DFT results

r2SCAN+rVV10 predicts that tetragonal K$_2$YbMgAs$_2$ [P$\bar{4}$m2] has a nearest-neighbour bond length d(Mg–As) of 2.81 Å, a nearest-neighbour bond length d(Yb–As) of 2.81 Å and a nearest-neighbour bond length d(K–As) of 3.39 Å.